FeNbGe2 (space group Pmmn), AFM ↑↓↑↓ by WC → magnetic moment 0.00 μ_B/atom
C13H16Ru (space group P212121), at 8 GPa by HSE06+D3 → calculated direct band gap 4.253 eV